Computed values

[r2SCAN meta-GGA] amorphous Ga-Zn-O with Ga:Zn = 5:1, 11 O atoms (those within 4 Å of the defect) at an O vacancy (charge +2; the missing O was bonded to 2 Ga and 1 Zn; nearest metals Ga at 1.8 Å, Zn at 2.4 Å, Ga at 2.5 Å, Ga at 3.2 Å and Ga at 3.5 Å) (remark: not checked against measurements; a learned potential made the glass; without the cell's charged background, about 0.2 eV higher per unit of positive charge): mean initial-state ΔEB(O 1s) relative to the same atoms with no defect = 0.21 eV
[r2SCAN meta-GGA] amorphous indium gallium zinc oxide with an atomic ratio of In:Ga:Zn = 5:1:6, 21 O atoms (those within 4 Å of the defect) at an O vacancy with one H 3.3 Å away (charge -1; as H on metal; the missing O was bonded to 2 In and 2 Zn; the metals nearest to the vacant site are In at 1.6 Å, Zn at 1.8 Å, Zn at 2.0 Å, Zn at 2.3 Å and Zn at 3.6 Å) (remark: not checked against measurements; a learned potential made the glass; it may ionize in a larger cell; metals trap two of the electrons, and in HSE06 such forms are almost never as stable as charge +1; without the cell's charged background, about 0.2 eV higher per unit of positive charge): mean initial-state ΔEB(O 1s) relative to the same atoms with no defect = -0.04 eV
[r2SCAN meta-GGA] amorphous In-Zn oxide (In:Zn = 1:3), 10 O atoms (those within 4 Å of the defect) at an O vacancy (charge +2; the missing O was bonded to 1 In and 3 Zn; nearest metals Zn at 2.4 Å, In at 2.4 Å, Zn at 2.5 Å, Zn at 2.7 Å and Zn at 2.9 Å) (remark: not checked against measurements; a learned potential made the glass; without the cell's charged background, about 0.2 eV higher per unit of positive charge): mean initial-state ΔEB(O 1s) relative to the same atoms with no defect = 0.33 eV
[r2SCAN meta-GGA] amorphous indium gallium zinc oxide with an atomic ratio of In:Ga:Zn = 2:1:3, 10 non-hydroxyl O atoms (those within 4 Å of the defect) at interstitial H (charge +1; as a hydroxyl; nearest metals Zn at 2.3 Å, Zn at 2.5 Å, Zn at 2.5 Å, Zn at 2.6 Å and Ga at 2.8 Å) (remark: not checked against measurements; a learned potential made the glass; without the cell's charged background, about 0.2 eV higher per unit of positive charge): mean initial-state ΔEB(O 1s) relative to the same atoms with no defect = 0.13 eV